crystal; space group; system; lab value; functional; remark; result
NiPdGe; P4/nmm; molybdenum substituting for nickel, 1/8 substitution; -; r²SCAN; -; "lattice parameter a 3.622 angstrom; lattice parameter c 6.345 angstrom; mean dopant–neighbour distance over the 8 closest atoms 2.541 angstrom; volumetric strain based on volume per atom 2.828 %"
TiTa2Nb2; C2/m; -; -; r²SCAN; -; "lattice parameter a 13.63 angstrom; lattice constant b 4.642 angstrom; lattice parameter c 2.848 angstrom; calculated density 11.09 g cm⁻³; mean nearest-neighbour (NN) spacing 2.815 angstrom; conventional unit-cell parameter β 98.08 degrees"
In2Ti5N3; R-3m; bismuth substituting for indium, 1/8 substitution; -; r²SCAN; -; "lattice parameter a 3.067 angstrom; lattice parameter c 49.29 angstrom; mean dopant–neighbour distance over the 12 closest atoms 3.022 angstrom; volumetric strain based on volume per atom 0.456 %"
Ir5Ti4Sc; P4/mmm; -; -; r²SCAN; -; "lattice parameter a 2.968 angstrom; lattice parameter c 17.31 angstrom; calculated density 13.05 g cm⁻³; mean nearest-neighbour (NN) spacing 2.689 angstrom; shortest interatomic distance d_min 2.624 angstrom"
Al2GaIn3As6; Cm; -; -; HSE; -; "lattice parameter a 13.80 angstrom; lattice constant b 4.156 angstrom; lattice parameter c 11.78 angstrom; calculated density 4.992 g cm⁻³; mean nearest-neighbour (NN) spacing 2.499 angstrom; conventional unit-cell parameter β 115.3 degrees"
VCsS3; P-1; -; -; GGA-PBEsol; -; "lattice parameter a 5.807 angstrom; lattice constant b 7.066 angstrom; lattice parameter c 7.769 angstrom; calculated density 3.452 g cm⁻³; mean nearest-neighbour (NN) spacing 2.416 angstrom; shortest interatomic distance d_min 2.150 angstrom"
NiIr9Cr2; P4/mmm; -; -; r²SCAN; doubtful; "lattice parameter a 3.796 angstrom; lattice parameter c 11.39 angstrom"
TiSnS3Se; Imm2; As substituting for Se, 1 in 6; -; r²SCAN; -; "lattice parameter a 6.852 angstrom; lattice constant b 7.665 angstrom; lattice parameter c 10.61 angstrom; mean dopant–neighbour distance over the 4 closest atoms 2.704 angstrom; volumetric strain based on volume per atom 1.097 %"
FeSr2BaO5; -; (010) slab, with a thickness of about 12 Å, orientation given in the ordered crystal's own axes; -; GGA-PBEsol; -; "lattice parameter a 3.803 angstrom; lattice constant b 11.45 angstrom; mean nearest-neighbour (NN) spacing 2.111 angstrom; distance between the outermost atomic planes 11.20 angstrom"
Ta2N (ditantalum nitride); P-31m; germanium substituting for tantalum, 1/18 substitution; -; r²SCAN; -; "lattice parameter a 5.296 angstrom; lattice parameter c 4.937 angstrom; mean dopant–neighbour distance over the 3 closest atoms 2.427 angstrom; volumetric strain based on volume per atom 0.493 %"
C15 NbCr2; Fd-3m; -; a = 6.99 Å (MgCu2 type); r²SCAN; -; lattice parameter a 6.914 angstrom
magnesium aluminum oxide spinel; Fd-3m; selenium substituting for oxygen, doped with 12.5% selenium; -; HSE; -; "lattice parameter a 8.383 angstrom; mean dopant–neighbour distance over the 4 closest atoms 2.343 angstrom; volumetric strain based on volume per atom 11.83 %"
SnGeSi10; P3m1; In substituting for Sn, 1 in 4; -; r²SCAN; -; "lattice parameter a 3.912 angstrom; lattice parameter c 19.37 angstrom; mean dopant–neighbour distance over the 4 closest atoms 2.526 angstrom; volumetric strain based on volume per atom -0.228 %"
Mn3Fe4Co; C2/m; -; -; r²SCAN; doubtful: the cell may not be fully relaxed; "lattice parameter a 8.110 angstrom; lattice constant b 5.781 angstrom; lattice parameter c 5.683 angstrom"
GaAuHf4N2; P-6m2; iron substituting for gallium, 1/4 substitution; -; r²SCAN; -; "lattice parameter a 3.227 angstrom; lattice parameter c 13.86 angstrom; mean dopant–neighbour distance over the 12 closest atoms 3.044 angstrom; volumetric strain based on volume per atom -0.039 %"
ordered Ge0.75Si0.25; R-3; manganese substituting for silicon, 1/16 substitution; -; r²SCAN; -; "lattice parameter a 9.737 angstrom; lattice parameter c 5.932 angstrom; mean dopant–neighbour distance over the 4 closest atoms 2.465 angstrom; volumetric strain based on volume per atom -0.262 %"
Ba3SrTa2O9; P-3m1; Cs substituting for Ba (12-fold site), 16.7% Cs; -; r²SCAN; -; "lattice parameter a 6.044 angstrom; lattice parameter c 7.404 angstrom; mean dopant–neighbour distance over the 12 closest atoms 3.031 angstrom; volumetric strain based on volume per atom 0.490 %"
cubic Laves phase Co2Yb; -; -; a = 7.06 Å (C15 Cu2Mg type); GGA-PBEsol; -; lattice parameter a 7.004 angstrom
Ag3Cu; P4/mmm; -; -; r²SCAN; -; "lattice parameter a 2.859 angstrom; lattice parameter c 7.755 angstrom; calculated density 10.14 g cm⁻³; mean nearest-neighbour (NN) spacing 2.731 angstrom; shortest interatomic distance d_min 2.688 angstrom"
SnIn2CdO6; R3; lead substituting for indium (site 1 of 2), 1/6 substitution; -; r²SCAN; -; "lattice parameter a 5.562 angstrom; lattice parameter c 14.66 angstrom; mean dopant–neighbour distance over the 6 closest atoms 2.291 angstrom; volumetric strain based on volume per atom 1.979 %"
HgP2; P6_3/mmc; -; -; GGA-PBEsol; -; "lattice parameter a 3.231 angstrom; lattice parameter c 14.30 angstrom; calculated density 6.741 g cm⁻³; mean nearest-neighbour (NN) spacing 2.573 angstrom; shortest interatomic distance d_min 2.244 angstrom"
MnB; Cmcm; Cu substituting for Mn, 1 in 12; -; r²SCAN; -; "lattice parameter a 2.992 angstrom; lattice constant b 7.621 angstrom; lattice parameter c 2.945 angstrom; mean dopant–neighbour distance over the 7 closest atoms 2.232 angstrom; volumetric strain based on volume per atom 0.625 %"
Pt2TiMgSr; I-4m2; -; -; r²SCAN; -; "lattice parameter a 4.294 angstrom; lattice parameter c 11.46 angstrom; calculated density 8.645 g cm⁻³; mean nearest-neighbour (NN) spacing 2.761 angstrom; shortest interatomic distance d_min 2.620 angstrom"
HgAg2Se2; P-1; zinc substituting for silver, 1/14 substitution; -; r²SCAN; -; "lattice parameter a 4.340 angstrom; lattice constant b 4.375 angstrom; lattice parameter c 6.776 angstrom; mean dopant–neighbour distance over the 2 closest atoms 2.321 angstrom; volumetric strain based on volume per atom -1.454 %"
Ga4TeSeS2; -; arsenic substituting for selenium in a sheet, 1/4 substitution; -; r²SCAN; -; "lattice parameter a 3.788 angstrom; lattice constant b 6.515 angstrom; distance between the outermost atomic planes 4.997 angstrom; mean dopant–neighbour distance over the 3 closest atoms 2.421 angstrom; change in the in-plane area per atom 0.905 %"
Au5YMg4; P4/mmm; cadmium substituting for magnesium (next to 8 Au and 6 Mg), 1/16 substitution; -; r²SCAN; -; "lattice parameter a 3.339 angstrom; lattice parameter c 16.73 angstrom; mean dopant–neighbour distance over the 14 closest atoms 3.075 angstrom; volumetric strain based on volume per atom 0.392 %"
Zr2InSn; P4/mmm; Pb substituting for In, 1 in 8; -; r²SCAN; -; "lattice parameter a 4.505 angstrom; lattice parameter c 4.372 angstrom; mean dopant–neighbour distance over the 12 closest atoms 3.181 angstrom; volumetric strain based on volume per atom 0.566 %"
NiAs-type CuSn; P6_3/mmc; palladium substituting for tin, doped with 25% palladium; -; r²SCAN; -; "lattice parameter a 4.094 angstrom; lattice parameter c 4.880 angstrom; mean dopant–neighbour distance over the 6 closest atoms 2.640 angstrom; volumetric strain based on volume per atom -4.738 %"
Al4CuNi2; Cm; -; -; GGA-PBEsol; doubtful: the k-mesh, or the interpolation on it, may be too coarse; "lattice parameter a 4.757 angstrom; lattice constant b 2.743 angstrom"
CaLaAgTe3; P21/m; -; -; r²SCAN; -; "lattice parameter a 9.050 angstrom; lattice constant b 4.390 angstrom; lattice parameter c 9.865 angstrom; calculated density 5.814 g cm⁻³; mean nearest-neighbour (NN) spacing 3.020 angstrom; conventional unit-cell parameter β 102.6 degrees"
CdRb4P2; R-3m; -; -; r²SCAN; -; "lattice parameter a 5.957 angstrom; lattice parameter c 27.76 angstrom; calculated density 3.014 g cm⁻³; mean nearest-neighbour (NN) spacing 3.007 angstrom; mean nearest-neighbour (NN) distance of rubidium for a coordination number of 9 3.781 angstrom"
Ni5Al2Ge; C2/m; As substituting for Ge, 1 in 4; -; r²SCAN; -; "lattice parameter a 5.231 angstrom; lattice constant b 5.234 angstrom; mean dopant–neighbour distance over the 12 closest atoms 2.547 angstrom; volumetric strain based on volume per atom 0.208 %"